Computed values

According to r²SCAN, Y<sub>3</sub>TeO<sub>7</sub> (Cmcm) has a permittivity at 633 nm (ε1) of 4.5 and a permittivity at 633 nm (ε2) of 0.03.

According to r²SCAN, Sc2MgSiC (P4/mmm) has a permittivity at 633 nm (ε1) of 12 and a permittivity at 633 nm (ε2) of 16.

At the r2SCAN+U+rVV10 level, Cs<sub>2</sub>FeBr<sub>4</sub> (P-1) shows a hole mass (at 11° from the normal to the ac plane) of 38 m_e.

At the r²SCAN level, NaCoPu<sub>2</sub>O<sub>8</sub> (Cmmm) shows a formation energy of -2.21 eV/atom.

At the HSE level, Na<sub>3</sub>Fe<sub>2</sub>O<sub>6</sub> (C2) shows a sizes of the largest moments within atomic spheres (Fe) of 3.33 μB.

According to r2SCAN+rVV10, C<sub>8</sub>H<sub>16</sub>N<sub>4</sub>S<sub>2</sub> (P-1) has an electrons per atom (filled shells, S 3p) of 4.4 and a band centre from the valence band top (filled shells, S 3p) of -1.85 eV.

According to r2SCAN+rVV10, C<sub>11</sub>H<sub>18</sub>N<sub>2</sub>O<sub>2</sub> (P-1) has an elastic constant (C24) of -2.1 GPa, an elastic constant (C25) of -2.6 GPa, an elastic constant (C26) of 4.8 GPa, an elastic constant (C34) of -1.7 GPa, an elastic constant (C35) of -0.5 GPa and an elastic constant (C36) of -1.3 GPa.

According to r²SCAN, ScZrMo<sub>4</sub> (F-43m) has a reflectance (450 nm) of 61 %, a reflectance (550 nm) of 68 %, a reflectance (633 nm) of 65 % and a reflectance (650 nm) of 65 %.

According to r2SCAN+U, NiSnF6 (R-3) has a shear modulus of 31.5 GPa, a Young's modulus of 70.2 GPa, a Poisson ratio of 0.11, a density of 4.67 g/cm³, a hydrostatic bulk modulus of 25.7 GPa and a universal anisotropy index of 3.1.

At the r2SCAN+rVV10 level, Cs<sub>2</sub>AgMnS<sub>4</sub> (Fddd) shows an electron density of states mass of 4.1 m_e, an effective density of conduction states at 300 K of 2e+20 per cm³, a distance to the next conduction band of its spin of 0.01 eV, a hole mass of 1.8 m_e, a hole density of states mass of 5.0 m_e and an effective density of valence states at 300 K of 2.8e+20 per cm³.

At the r2SCAN+rVV10 shifted to the HSE06 gap level, NaUSn2S6 (R3) shows a calculated onset above band gap of 0.21 eV, an onset of direct absorption at 10 per μm of 1.18 eV, a direct absorption at 589 nm of 12 per μm and an efficiency of an ideal solar cell 0.5 μm thick by direct absorption of 25.0 %.

At the r2SCAN+rVV10 level, C<sub>18</sub>H<sub>24</sub>N<sub>2</sub>O<sub>4</sub> (P-1) shows a mean electron effective mass of 3.90 m_e.

At the r²SCAN level, YCu<sub>2</sub>GaAl (P4/nmm) shows a nearest neighbours (Cu–Ga) of 2.38 Å, a nearest neighbours (Cu–Al) of 2.46 Å and a nearest neighbours (Y–Ga) of 3.11 Å.

At the r²SCAN level, LiGaSnF<sub>6</sub> (P312) shows a distance to the next valence band of 2.88 eV.

At the r²SCAN level, LiInCr<sub>4</sub>S<sub>8</sub> (F-43m) shows an electrons per atom (filled shells, In 5s) of 0.9, a band centre from the valence band top (filled shells, In 5s) of -6.87 eV, an electrons per atom (filled shells, In 5p) of 1.5, an electrons per atom (filled shells, Cr 3d) of 4.7, a band centre from the valence band top (filled shells, Cr 3d) of -1.94 eV and an electrons per atom (filled shells, S 3p) of 4.7.

At the r²SCAN level, Ca<sub>3</sub>Ag<sub>2</sub>Si<sub>4</sub>O<sub>14</sub> (C2/c) shows a nearest neighbours (Si–O) of 1.59 Å, a nearest neighbours (Ag–O) of 1.96 Å and a nearest neighbours (Ca–O) of 2.30 Å.

According to r2SCAN with spin–orbit coupling, sodalite-type Ca<sub>4</sub>Al<sub>6</sub>O<sub>12</sub>Te has a valence split off energy of 0.59 eV, a valence spin splitting of 0.00 meV and a conduction spin splitting of 0.00 meV.

According to r²SCAN, YSc<sub>3</sub>Rh<sub>2</sub> (Pmc2<sub>1</sub>) has an absorption of a small sphere in water (400 to 700 nm) of 15 μm²/μm³ and an absorption of a small sphere in water (700 to 1350 nm) of 5.5 μm²/μm³.

At the HSE level, Sr4Sn3VO12 (Fmmm) shows a sizes of the largest moments within atomic spheres (V) of 0.81 μB.

According to r2SCAN+rVV10, cesium hexachloroniobate(V) (C2/c) has a bulk modulus of 15 GPa.

According to r²SCAN, Pd<sub>8</sub>AgAl<sub>2</sub> (Immm) has a colour CIELAB (L*) of 82, a colour CIELAB (a*) of 0.00, a colour CIELAB (b*) of 3 and a colour CIELAB (C*) of 3.

According to r²SCAN, Ti4Ta2C3P3 (C2/c) has a volume of 12.9 Å³/atom.

According to r2SCAN shifted to the HSE06 gap, AgCuF<sub>6</sub> (R-3) has a refractive index at 589 nm (across c) of 2.49 and a refractive index at 589 nm (along c) of 2.61.

At the r²SCAN level, La<sub>3</sub>CuGe<sub>3</sub> (Imm2) shows a plasma frequency of 1.81 eV, a rms Fermi velocity of 2.54 ×10⁵ m/s, a resistivity times mean free path of 43.2 ×10⁻¹⁶ Ω m², a lowest plasma frequency of 0.48 eV, a highest plasma frequency of 2.83 eV and a resistivity times mean free path along best axis of 19.3 ×10⁻¹⁶ Ω m².